DFT results

compound; symmetry; case; functional; remark; result
C2H5_ads → CH3CH_ads + H_ads on silicon-terminated Mo5Si3(110); -; -; harmonic transition-state theory on RPBE//rev-vdW-DF2; the barrier may be too low, as DFT didn't follow the whole path; "log10 of the rate constant of the forward reaction in s⁻¹ at 200 °C 3.4; log10 of the rate constant of the forward reaction in s⁻¹ at 300 °C 5.0; log10 of the rate constant of the forward reaction in s⁻¹ at 400 °C 6.1; base-10 logarithm of the per-site reverse rate constant in s⁻¹ at 300 °C and unit coverages 4.5"
otherwise H-covered Si(001)-2×1; -; "band of the Ge-Si stretch of SiH3 bonded to Ge (mixed with the motion of the slab's own bonds; one mode per cell) at the reacting site after the step SiH3Cl(g) → SiH3* + Cl* (at the two atoms of one dimer (bare Ge and bare Ge)), 2.4 nm² cell"; r²SCAN+rVV10; the product may have lower forms; "band position (harmonic approximation) 351 cm^-1; harmonic band position after H → D exchange 340 cm^-1"
a-In–Ga–Zn–O with cation ratio In:Ga:Zn = 5:1:6; -; "Zn atom (bonded to 4 O; 3.86 Å from the defect) at interstitial H (charge -1; as H on metal; nearest metals Zn at 1.7 Å, Zn at 1.7 Å, Zn at 1.8 Å, In at 2.9 Å and Zn at 3.3 Å)"; DFT (r2SCAN); "such values missed their lab check; a learned potential made the glass; usually not the lowest form at this charge; includes a lasting rearrangement of the glass"; "⁶⁷Zn C_Q 27.9 MHz; electric field gradient asymmetry parameter 0.65"
hydroxylated bixbyite In2O3(111) with a bridging OH coverage of 3.4 per nm², in which 2.3 OH per nm² have been replaced by F; -; 1.78 nm² surface cell; HSE06//r²SCAN+rVV10; -; "energy of the slab's highest occupied electronic state, with the vacuum level at zero -7.46 eV; slab E_C relative to the vacuum level -4.72 eV"
zinc-blende BP; F-43m; In on B's site, neutral; hybrid DFT (HSE06); from a small supercell, whose images affect the defect strongly; "In–P distance to the 4 nearest P neighbors 2.30 angstrom; spring constant along the In–P axis for each of the 4 nearest P atoms 15.1 eV/Å²"
surface-fluorinated monoclinic ZrO2(-111) (F coverage: 18.0 atoms/nm²); -; reaction Zr* + 4 F* + 4 HI(g) → Zr vacancy + ZrI4(g) + 4 HF(g) at a top Zr atom (originally bonded to already come out onto the surface, 6.4 Å from its site, and has 6 F), with surface reconstruction, 1.33 nm² surface cell; RPBE//r²SCAN+rVV10; "r2SCAN+rVV10 missed its lab check on which materials etch; the surface has many rebuilt forms, and lower ones may exist; the surface is metastable, as it has a lower form"; overall reaction energy, normalized per atom removed 2.30 eV
amorphous InGaZnO4; -; "O atom (neighbours Ga at 1.93 Å (which has 4 O), Zn at 2.01 Å (5 O), Zn at 2.06 Å (4 O), In at 2.23 Å (6 O); 3.59 Å from the defect) at an O vacancy (charge +2; the missing O was bonded to 1 In and 3 Zn; nearest metals Zn at 2.0 Å, In at 2.2 Å, Zn at 2.4 Å, Zn at 2.7 Å and Zn at 3.3 Å), broadened by 1 eV, energy scale aligned to the experimental peak of ZnO"; r²SCAN with a full core hole; "not checked against measurements; a learned potential made the glass; includes a lasting rearrangement of the glass"; "O K-edge σ_abs at peak 1 of 4 1.36 Mb; O K-edge XAS peak cross-section (peak 2 of 4) 0.73 Mb; maximum cross-section of the 3rd of 4 peaks in the O K-edge absorption spectrum 0.60 Mb; cross section at the 4th of 4 maxima in the O K-edge XANES 0.42 Mb"
scandium-doped tetragonal Hf0.25Zr0.75O2 (space group P42/nmc) with Sc on 6.25% of its cation sites and compensating vacancies on 1.56% of its O sites; -; fully relaxed, single Zr23Hf7Sc2O63 SQS; DFT (r2SCAN); not checked against measurements; mean electronic dielectric constant 4.96
substitutional Ti on the Ni site at the Σ5(310)[001] symmetric tilt grain boundary of CsCl-type NiAl; -; 1.29 at/nm² of solute; DFT (r2SCAN); the functionals differ on the solute's moment; magnetic moment of the Ti solute 0.55 μ_B
gaseous SiH2(iBu)⁻; -; singlet, anion of: dihydrido(isobutyl)silicon; ωB97X-D3(BJ); -; "Si Hirshfeld charge -0.33 e; Hirshfeld partial charge of each terminal H ligand at the Si center -0.15 e; Hirshfeld charge on the isobutyl ligand -0.36 e"
the gas-phase protolysis Co(acac)2 + N2H4 → Co(NH2NH)(acac) + Hacac; -; Hacac: acetylacetone (enol), acac: acetylacetonate; ωB97X-D3(BJ); a ground state's spin is unsure; "molar reaction entropy Δ_rS at T = 298 K and p = 1 bar 45.2 J/(mol K); zero-point energy difference (products minus reactants) -3.6 kJ/mol"
gas-phase reaction Zr(NMe2)3(OAc) → Zr(NMe2)3 + OAc; -; -; ωB97M(2)//PBE0-D3(BJ); "not checked against measurements; the functionals disagree widely"; ΔH_diss(298 K) of the bond 551.1 kJ/mol
a-SiO2 between two W(110) contacts (1.8 extra O/nm²); -; "O atom (bonded to 1 Si at 1.64 Å and 2 W at 2.18 Å; 1.7 Å into the amorphous SiO2 from the electrode's outer plane) in a stack"; LAK ΔSCF on r²SCAN geometries; "atoms' shifts narrowly missed their lab check; one small model of the interface; the stack has a lower, rebuilt form; the shift's zero is unsure by a few tenths of an eV"; O 1s XPS chemical shift referenced to the average binding energy of amorphous SiO2 sites 3 to 5.5 Å from the metal -1.46 eV
amorphous In-Ga-Zn oxide (In:Ga:Zn = 1:2:1); -; "Ga atom (neighbours O at 1.81, 1.86 and 1.88 Å; H at 1.58 Å; nearest metal In at 3.04 Å; 1.58 Å from the defect) at an O vacancy holding one H (charge -1; as H on metal; the missing O was bonded to 1 In and 2 Ga; nearest metals Ga at 1.9 Å, In at 2.5 Å, Ga at 2.7 Å, In at 3.0 Å and In at 3.6 Å)"; r²SCAN ΔSCF; "not checked against measurements; a learned potential made the glass; metals trap two of the electrons, and in HSE06 such forms are almost never as stable as charge +1; includes a lasting rearrangement of the glass; without the cell's charged background, about 0.2 eV higher per unit of positive charge"; Ga 2p BE shift vs. mean Ga BE of the defect-free film -0.27 eV
Ru growth on Ru(0001) by thermal ALD with alternating pulses of Ru(DMPD)2 and N2O; -; doses: 10 Pa for 2 s then 100 Pa for 10 s, with 5 s purges, dmpd: 2,4-dimethylpentadienyl; a mean-field microkinetic model on optB88-vdW//rev-vdW-DF2 (worse than guessing on published processes); "this model missed its lab check; the model has no sink for the precursor's carbon, so any that stays limits growth; self-limited growth, with solid C favoured"; net growth per cycle (GPC) of Ru at 300 °C 0.68 atoms/nm²
hexagonal lanthanum(III) oxide; -; B_i; DFT (r2SCAN); -; "QTAIM charge of the B atom with the defect in the +3 charge state 2.38 e; QTAIM charge of the B atom with the defect in the -1 charge state -0.11 e; QTAIM charge of the B atom with the defect in the -3 charge state -0.66 e"
bare C54-phase TiSi2(001); -; "HfCl4 adsorbed on a full inhibitor layer of (dimethylamino)trimethylsilane (bound by SiMe3(NMe2) → SiC3H9* + C2H6N*; 1.3 per nm²), less one molecule per cell,, 10 Pa gas pressure, 1.57 nm² cell"; transition-state theory on rev-vdW-DF2//r²SCAN+rVV10; "not checked against measurements; its electronic state is in doubt; the slab has a lower form; with estimated vibrations"; log₁₀ of the equilibrium fractional surface coverage of the undissociated molecule at 250 °C, reactions excluded 0.0
molybdenum (Mo); No. 229; Sb_Mo; DFT (PBEsol); this method missed its lab check; "formation energy change ΔE_form for a -1.5% hydrostatic change in cell volume 94 meV; formation energy change ΔE_form for a +1.5% hydrostatic change in cell volume -95 meV; formation energy shift under -2% in-plane biaxial strain on (110) 138 meV; formation energy shift under +2% in-plane biaxial strain on (110) -138 meV; formation energy relative to the unstrained crystal at -1% strain under [100] uniaxial stress 25 meV; formation energy relative to the unstrained crystal at +1% strain under [100] uniaxial stress -36 meV"
wurtzite AlN(0001) capacitor with shorted IrAl(110) electrodes; -; 8-cation-layer film, IrAl electrodes (CsCl structure) strained to the film's lattice, monodomain, sharp interfaces; r²SCAN+rVV10; "this method missed its lab check; the electrode is strained by up to 5.8%; sensitive to the k-mesh; includes any change in the interface's bonding"; "n-type SBH difference between polarization states (away from minus toward the electrode) -0.04 eV; change in electron Schottky barrier height on polarization reversal, scaled to a thick film (P away from minus toward the electrode) -0.04 eV; effective screening length of the metal–ferroelectric interface -0.001 angstrom"
interstitial O near the interface of SiO2 on Si(110); -; 0.3 Å into the Si from interface 1, bonded to 3 Si at charge +2, bonded to 2 Si at charge 0; DFT (r2SCAN); "one site in one model; its depth differs with its charge; the same calculation in HSE06 missed its lab check"; effective correlation energy U (negative for negative-U behavior), charge state +1 -1.49 eV
pair of neutral K and Cd atoms in vacuum; -; classical trajectories on the repulsive branch of the lowest potential curve found, at the stated c.m. energy; scalar-relativistic LDA; not checked against measurements; "MTCS at 100 eV 4.26 Å²; MTCS at 300 eV 2.54 Å²; MTCS at 1000 eV 1.36 Å²; MTCS at 3000 eV 0.673 Å²"
trivalent Si center back-bonded to two Si atoms and one O atom near the interface of Si(001)/SiO2/HfO2; -; 0.5 Å into the Si from interface 4, the lower (001) face of Si against SiO2, total charge 0, reaction: Si-H + H2O → Si-OH + H2; hybrid DFT (HSE06); "one path at one site in one model; the molecule starts bonded to another atom; not checked against measurements"; forward activation energy 2.41 eV
the gas-phase reaction YCp2(OEt) → YCp2 + OEt; -; -; CCSD(T)//PBE0-D3(BJ); "not checked against measurements; the program warned about an electronic state"; ΔH_diss(298 K) of the bond 487.6 kJ/mol
ZrCp(NMe2)3 adsorbed on α-cristobalite SiO2(101) with 4.9 Si-CH3 per nm²; -; intact molecule, surface coverage 0.61 nm^-2; HSE06-D3//r²SCAN+rVV10; not checked against measurements; E_ad (negative values indicate attraction to the surface) -0.70 eV
amorphous Si3N4 film surface with NH2 and NH site densities of 4.3 and 4.3 nm⁻², respectively; -; "reaction N-H* + Ru(EtCp)2 → N-Ru(EtCp)* + EtCpH (Ru(EtCp)2 = bis(ethylcyclopentadienyl)ruthenium) at a full inhibitor layer of 2,2,6,6-tetramethyl-3,5-heptanedione (enol) (bound by Hthd + NH2* → C11H19O2* + NH3; 1.7 per nm²), less one molecule per cell,, 1.16 nm² supercell"; r²SCAN+rVV10; "not checked against measurements; crowded by its periodic images; its edge-sharing tetrahedra may be unusually reactive; one patch of a glass that a learned potential made; the reference layer relaxed to a lower form; the slab has a lower form"; transition-state energy relative to the adsorbed state 2.59 eV
bare TiC(100); -; "surface Ti atom (bonded to 5 C; 0.1 Å below the surface's top heavy atom; one of 13 alike)"; r²SCAN ΔSCF on r²SCAN+rVV10 geometries; its lab check passed, but had no case like this; "Ti 2p3/2 CLS relative to the substrate component -0.18 eV; ΔBE_initial(Ti 2p3/2) vs. substrate peak -0.03 eV; final-state component of the Ti 2p3/2 CLS (referenced to the substrate line) -0.15 eV"
N_O in amorphous In-Ga oxide (In:Ga = 1:1); -; parent site O, CN = 3: Ga (1.83 Å), In (2.11 Å), In (2.16 Å); DFT (r2SCAN); "a learned potential made the glass; not checked against measurements, and a related check on crystals missed; the RPA puts such levels lower in energy; one site in one model"; transition level (+/-) below E_c 0.65 eV
AuCu3-type ScPd3; -; -; r²SCAN + SOC; not checked against measurements; squared Drude plasma energy 22.8 eV²
the gas-phase dissociative electron attachment e⁻ + TaCl4(O2CH) → TaCl3(O2CH)⁻ + Cl; -; -; PBE0-D3(BJ)//ωB97X-D3(BJ); "not checked against measurements; a ground state's spin is unsure"; reaction threshold energy from thermochemistry at 0 K 2.18 eV
polar Pca2₁ phase of ZrO2 with 6.25 cat.% La and compensating vacancies on 1.56% of O sites, the La filling adjacent cation planes perpendicular to b in turn; -; Pbcm-mediated uniform switching, O displaced through the metal planes, Zr30La2O63 supercell, no external stress; DFT (PBEsol); not checked against measurements; "energy barrier for polarization reversal 134.6 meV per formula unit; ΔE(reversed − initial), same dopant site occupancy -0.2 meV per formula unit; c-axis spontaneous polarization, half the polarization change on switching 66.1 μC cm⁻²"
4H-SiC; P63mc; B on Si's site next to a vacancy of C, 4H polytype, charge -1, on the C site with 4 Si at 1.88 to 1.90 Å and the Si site with 4 C at 1.88 to 1.89 Å, atom: C with 1 B at 1.63 Å and 3 Si at 1.90 to 1.92 Å, 1.6 Å from the defect; r²SCAN ΔSCF; such values missed their lab check; "ΔE_B(C 1s) relative to the same site in the perfect lattice -0.17 eV; ΔE_B(C 1s) relative to the perfect-crystal C site average -0.20 eV; initial-state C 1s binding-energy shift with respect to the corresponding site in the pristine crystal -0.14 eV; screening contribution to the C 1s binding-energy shift with respect to the corresponding site in the pristine crystal -0.03 eV"
the aqueous cleavage of the Si-Br bond of Si(SiH3)3-Br (a cluster model of silicon after a halogen's etch) by HO2⁻ (keeping its O-O bond); -; 3 further explicit waters, etchant at 1 mol/L, associative path; r²SCAN-D4/SMD//B3LYP-D4; "this method missed its lab check; the change with temperature is unreliable; rough, as its top isn't a saddle"; common logarithm of the transition-state theory (TST) rate per bond per second in 1 molar etchant at 80 °C 6.8